Computed values

| crystal | space group | functional | θ$_D$ from elastic constants [K] |
|---|---|---|---|
| TiFeCoGe | F$\bar{4}$3m | DFT (r2SCAN) | 470.2 |
| Al$_4$N$_3$P | Amm2 | PET-OMat-S (machine-learned potential) | 725.2 |
| ordered Hg$_{0.5}$Mg$_{0.5}$S | R3m | DFT-PBEsol | 211.4 |
| MgCo2Sn | P4/mmm | DFT (r2SCAN) | 440.1 |